First-principles data

Ga3PtPd2Hf3 (P-6) / a learned potential, on slabs that it relaxed and DFT didn't / mean surface energy of the equilibrium shape, from slabs that a learned potential relaxed and DFT didn't: 2.09 J/m² / share of the equilibrium shape on its main form of face, from slabs that a learned potential relaxed and DFT didn't: 49 % / flatness of the equilibrium shape, from slabs that a learned potential relaxed and DFT didn't: 1.04 / elongation of the equilibrium shape, from slabs that a learned potential relaxed and DFT didn't: 1 / sphericity of the equilibrium shape, from slabs that a learned potential relaxed and DFT didn't: 0.96
ZnNa2SiSe4 (I-4) / HSE06 / calculated least direct gap: 3.26 eV
SnZnCu2Te2Se2 (C2) / r2SCAN+rVV10 / bulk modulus: 60 GPa
AlTeI (Pnma) / HSE06 / calculated least direct gap: 3.02 eV
Cu3Pd2La3 (P-62m) / r2SCAN+rVV10 / volume: 22 Å³/atom
zinc-blende CdS (F-43m), interstitial Co / the study of a defect (r2SCAN, against HSE06's band edges) / defect's formation energy in mid-gap, under the growth that favours it: 1.02 eV / interstitial's formation energy in mid-gap, from its element: 1.02 eV
AlZr2N (P6_3/mmc) / r2SCAN, from the Fermi surface / mean plasma frequency: 4.11 eV
CoAl6 (C2/c) / r2SCAN / calculated band gap: 0.0 eV
(001)-oriented arsenopyrite-type FeAsSe surface, spin-paired calculation / r2SCAN / surface energy: 1.0 J/m2
(012)-oriented Ag5Pd6Sb surface (Immm) / r2SCAN / work function: 4.4 eV
antiperovskite Mg3SbN / r2SCAN / shear modulus: 68 GPa / Young's modulus: 162 GPa
Ga2InN3 (Cmc2_1) / HSE06 with spin-orbit coupling where it matters, at 300 K / density-of-states mass of the holes in HSE06: 1.98 mₑ
Al4Ba (I4/mmm) / r2SCAN / shear modulus: 37 GPa / Young's modulus: 91 GPa
MgAl2SiN4 (I-42m) / r2SCAN / volume: 10 Å³/atom
As16S17 (P1), germanium substituting for arsenic / the study of a defect (r2SCAN+rVV10, along one configuration coordinate) / defect's Huang-Rhys factor: 21.4 / room-temperature width of the acceptor's emission band: 0.40 eV
wurtzite-stannite ZnCu2GeS4, neutral vacant copper site / r2SCAN / change of the net moment by a vacancy: 0.00 μB